{"compound": "ZnGa2SnN4", "space_group": "I-42m, no. 121", "system": "temperature: 300, mass of: N, mass: 31.0", "method": "Boltzmann equation in r2SCAN, with N's mass set to 31", "r2SCAN Boltzmann-transport lattice thermal conductivity κ_lat at 300 K, averaged over x, y and z, with the mass of one element artificially changed [W/mK]": 56.56, "r2SCAN Boltzmann-transport lattice thermal conductivity κl along the best-conducting direction at 300 K after mass substitution on one element [W/mK]": 58.96, "lattice thermal conductivity along the least conductive direction at 300 K (BTE, r2SCAN, one element's atomic mass modified) [W/mK]": 55.35, "κL,max/κL,min at 300 K (r²SCAN, BTE, mass of one element modified)": 1.07, "direction-averaged κL at 300 K without isotope scattering (r2SCAN phonon BTE, modified atomic mass for one element) [W/mK]": 59.74, "mean relative phonon linewidth at 300 K (BTE, r2SCAN, one element's mass changed) [%]": 0.43}
{"compound": "LiInCl2", "space_group": "I4/mcm, no. 140", "method": "HSE06+D3", "ΔEf [eV atom⁻¹]": -1.5}
{"compound": "RhIr3O8", "space_group": "Cmmm, no. 65", "system": "spin-orbit: if heavy", "method": "the bands' velocities (r2SCAN, with PBEsol's spin-orbit correction)", "r2SCAN plasma frequency [eV]": 2.61}
{"compound": "BaBi3O4TeI", "space_group": "Pmn21, no. 31", "system": "(010) slab", "method": "DFT-r2SCAN", "surface energy [J m-2]": 0.3}
{"compound": "SbAs3O6", "space_group": "P21", "method": "DFT-r2SCAN", "ΔEf [eV atom⁻¹]": -1.3}
{"compound": "Rh2PdIn3Ge4", "space_group": "I4/mmm, no. 139", "method": "DFT-r2SCAN", "ρ [g/cm³]": 8.54, "E_hull (compound itself excluded from the hull) [meV atom⁻¹]": 32, "cohesive energy (E_coh) [eV atom⁻¹]": 4.12, "density of states at the Fermi level [per eV per atom]": 0.23}
{"compound": "KSnS2Cl", "space_group": "Pnma", "method": "DFT-r2SCAN", "net magnetization [μ_B/atom]": 0.0}
{"compound": "Sc4CON2", "space_group": "P-3m1, no. 164", "method": "DFT-PBEsol", "remark": "the magnetic order is undecided", "maximum on-site magnetic moment [Bohr magnetons]": 0.08, "magnetic polarization J [T]": 0.01, "absolute DOS spin polarization at EF [%]": 1, "energy advantage of parallel spin alignment over the best alternative arrangement [meV per magnetic atom]": 1}
{"compound": "AlGeSe", "space_group": "R-3m, no. 166", "method": "r2SCAN+rVV10", "G [GPa]": 23, "Young's modulus [GPa]": 57}
{"compound": "BPH6", "space_group": "Pmn21, no. 31", "system": "(110) slab", "method": "r2SCAN+rVV10", "IP [eV]": 7.5}
{"compound": "Ba3Ge4Si2", "space_group": "P31m, no. 157", "method": "DFT-r2SCAN", "net magnetization [μ_B/atom]": 0.0}
{"compound": "Li5Ag2As", "space_group": "P4/mmm", "method": "DFT-r2SCAN", "mean atomic volume [Å^3/atom]": 15}